First-principles data

With r2SCAN+rVV10, we obtain for HfCp(NMe2)3 adsorbed on amorphous HfO2 with 6.7 F per nm² (coverage 0.84 per nm², intact) (remark: one small patch, and a learned potential made the glass; the surface is metastable, as it has a lower form) a shortest adsorbate–surface N–Hf distance of 2.44 Å, a shortest adsorbate–surface Hf–F distance of 2.24 Å, a largest Hf-N bond length change, adsorbed minus free molecule of 0.220 Å, a largest Hf-C bond length change, adsorbed minus free molecule of 0.063 Å and a largest C-N bond length change, adsorbed minus free molecule of 0.041 Å.